a-In-Zn-O (cation ratio In:Zn = 5:1), In atom (bonded to 5 O; to 6 O without the defect; 2.68 Å from the defect) at an O vacancy (charge +2; the missing O was bonded to 4 In; nearest metals In at 2.4 Å, In at 2.4 Å, In at 2.6 Å, In at 2.7 Å and In at 3.6 Å)
functional: DFT (r2SCAN)
remark: such values missed their lab check, which had only other elements; a learned potential made the glass
C_Q (e²qQ/h) of ¹¹⁵In: 319 MHz
electric field gradient asymmetry parameter: 0.67

amorphous In-Zn oxide (In:Zn = 2:1), In atom (bonded to 5 O; 3.45 Å from the defect) at an O vacancy (charge 0; the missing O was bonded to 3 In; nearest metals In at 1.7 Å, In at 2.1 Å, In at 3.4 Å, In at 3.6 Å and In at 3.8 Å)
functional: LAK on r²SCAN geometries
remark: such values missed their lab check, which had only other elements; a learned potential made the glass; it may ionize in a larger cell
C_Q (e²qQ/h) of ¹¹⁵In: 102 MHz

a-In-Ga-O (cation ratio In:Ga = 1:1), In atom (neighbours O at 2.15, 2.15, 2.16, 2.26, 2.30 and 2.37 Å; nearest metal Ga at 3.04 Å; 3.56 Å from the defect) at interstitial H (charge +1; as a hydroxyl; nearest metals Ga at 2.4 Å, Ga at 2.4 Å, In at 2.8 Å, In at 2.9 Å and Ga at 3.0 Å)
functional: LAK on r²SCAN geometries
remark: such values missed their lab check, which had only other elements; a learned potential made the glass; includes a lasting rearrangement of the glass
C_Q (e²qQ/h) of ¹¹⁵In: 129 MHz
electric field gradient asymmetry parameter: 0.84

a-In-Ga-O (cation ratio In:Ga = 3:1), In atom (bonded to 6 O; 3.96 Å from the defect) at interstitial H (charge -1; as H on metal; nearest metals Ga at 1.7 Å, In at 2.0 Å, Ga at 2.6 Å, In at 3.6 Å and Ga at 3.7 Å)
functional: DFT (r2SCAN)
remark: such values missed their lab check, which had only other elements; a learned potential made the glass; usually not the lowest form at this charge
C_Q (e²qQ/h) of ¹¹⁵In: -173 MHz
electric field gradient asymmetry parameter: 0.43

amorphous In-Ga oxide (In:Ga = 2:1), In atom (bonded to 7 O; 3.68 Å from the defect) at an O vacancy holding two H (charge 0; as two H on metals; the missing O was bonded to 1 In and 2 Ga; nearest metals Ga at 1.9 Å, Ga at 2.0 Å, In at 2.5 Å, In at 3.1 Å and In at 3.3 Å)
functional: HSE06 on r²SCAN geometries
remark: such values missed their lab check, which had only other elements; a learned potential made the glass
C_Q (e²qQ/h) of ¹¹⁵In: 173 MHz

amorphous oxide with a metal composition of In:Ga:Zn = 2:1:2, In atom (bonded to 4 O; 3.35 Å from the defect) at interstitial H (charge -1; as a hydroxyl; nearest metals Zn at 2.5 Å, In at 2.7 Å, In at 2.8 Å, In at 3.0 Å and Zn at 3.1 Å)
functional: HSE06 on r²SCAN geometries
remark: such values missed their lab check, which had only other elements; a learned potential made the glass; metals trap two of the electrons, and in HSE06 such forms are almost never as stable as charge +1; includes a lasting rearrangement of the glass
C_Q (e²qQ/h) of ¹¹⁵In: 211 MHz

amorphous oxide with a metal composition of In:Ga:Zn = 3:1:2, In atom (bonded to 6 O; 2.75 Å from the defect) at an O vacancy holding two H (charge +2; as one H on metal and a hydroxyl; the missing O was bonded to 1 In and 2 Zn; nearest metals Zn at 1.9 Å, Zn at 2.0 Å, In at 2.1 Å, In at 3.3 Å and Ga at 3.4 Å)
functional: DFT (r2SCAN)
remark: such values missed their lab check, which had only other elements; a learned potential made the glass
C_Q (e²qQ/h) of ¹¹⁵In: 370 MHz
electric field gradient asymmetry parameter: 0.39

amorphous In-Ga-Zn oxide (In:Ga:Zn = 4:1:1), In atom (bonded to 5 O and 1 H; to 6 O without the defect; 2.08 Å from the defect) at an O vacancy holding one H (charge +1; as H on metal; the missing O was bonded to 4 In; nearest metals In at 2.1 Å, In at 2.2 Å, In at 2.3 Å, In at 2.8 Å and In at 3.8 Å)
functional: DFT (r2SCAN)
remark: such values missed their lab check, which had only other elements; a learned potential made the glass
C_Q (e²qQ/h) of ¹¹⁵In: 248 MHz
electric field gradient asymmetry parameter: 0.30

amorphous oxide with a metal composition of In:Ga:Zn = 3:2:1, In atom (bonded to 4 O and 1 H; to 6 O without the defect; 1.87 Å from the defect) at interstitial H (charge -1; as H on metal; nearest metals Zn at 1.8 Å, In at 1.9 Å, Ga at 2.6 Å, Ga at 3.0 Å and In at 3.0 Å)
functional: HSE06 on r²SCAN geometries
remark: such values missed their lab check, which had only other elements; a learned potential made the glass; usually not the lowest form at this charge
C_Q (e²qQ/h) of ¹¹⁵In: 166 MHz

amorphous oxide with a metal composition of In:Ga:Zn = 3:1:1, In atom (bonded to 4 O and 1 H; to 5 O without the defect; 2.09 Å from the defect) at an O vacancy holding one H (charge +1; as H on metal; the missing O was bonded to 3 In and 1 Zn; nearest metals In at 2.1 Å, In at 2.2 Å, Zn at 2.2 Å, In at 2.4 Å and Ga at 2.9 Å)
functional: DFT (r2SCAN)
remark: such values missed their lab check, which had only other elements; a learned potential made the glass
C_Q (e²qQ/h) of ¹¹⁵In: -133 MHz
electric field gradient asymmetry parameter: 0.61

amorphous In-Ga-Zn oxide (In:Ga:Zn = 10:1:1), In atom (bonded to 6 O; 3.98 Å from the defect) at an O vacancy holding two H (charge +2; as one H on metal and a hydroxyl; the missing O was bonded to 2 In and 1 Ga; nearest metals Ga at 1.8 Å, In at 2.0 Å, In at 2.3 Å, In at 3.2 Å and In at 3.5 Å)
functional: LAK on r²SCAN geometries
remark: such values missed their lab check, which had only other elements; a learned potential made the glass
C_Q (e²qQ/h) of ¹¹⁵In: -226 MHz

glassy In$_{2}$O$_{3}$, In atom (bonded to 6 O at 2.13 to 2.38 Å), pristine, quenched model 5
functional: LAK on r²SCAN geometries
remark: such values missed their lab check, which had only other elements; a learned potential made the glass
C_Q (e²qQ/h) of ¹¹⁵In: 164 MHz

amorphous oxide with a metal composition of In:Ga:Zn = 2:3:1, In atom (with a share of the trapped electrons; neighbours O at 2.12, 2.25, 2.26 and 2.37 Å; nearest metal Ga at 2.51 Å; 3.59 Å from the defect) at interstitial H (charge -1; as a hydroxyl; nearest metals Zn at 2.3 Å, Zn at 2.4 Å, In at 2.6 Å, Ga at 2.6 Å and Ga at 2.7 Å)
functional: DFT (r2SCAN)
remark: such values missed their lab check, which had only other elements; a learned potential made the glass; metals trap two of the electrons, and in HSE06 such forms are almost never as stable as charge +1; includes a lasting rearrangement of the glass
C_Q (e²qQ/h) of ¹¹⁵In: -503 MHz
electric field gradient asymmetry parameter: 0.69

a-In-Ga-O (cation ratio In:Ga = 1:5), In atom (bonded to 6 O; 3.99 Å from the defect) at an O vacancy holding one H (charge +1; as H on metal; the missing O was bonded to 1 In and 2 Ga; nearest metals Ga at 1.6 Å, Ga at 2.0 Å, In at 2.5 Å, Ga at 3.3 Å and Ga at 3.6 Å)
functional: HSE06 on r²SCAN geometries
remark: such values missed their lab check, which had only other elements; a learned potential made the glass; the sign means little, as η is near 1
C_Q (e²qQ/h) of ¹¹⁵In: 196 MHz

amorphous oxide with a metal composition of In:Ga:Zn = 2:1:3, In atom (bonded to 6 O; 3.74 Å from the defect) at an O vacancy with one H 2.6 Å away (charge -1; as H on metal; the missing O was bonded to 3 In and 1 Zn; the metals nearest to the vacant site are In at 1.8 Å, Zn at 2.3 Å, In at 2.3 Å, In at 2.6 Å and Zn at 2.8 Å)
functional: DFT (r2SCAN)
remark: such values missed their lab check, which had only other elements; a learned potential made the glass; it may ionize in a larger cell; metals trap two of the electrons, and in HSE06 such forms are almost never as stable as charge +1
C_Q (e²qQ/h) of ¹¹⁵In: -207 MHz
electric field gradient asymmetry parameter: 0.49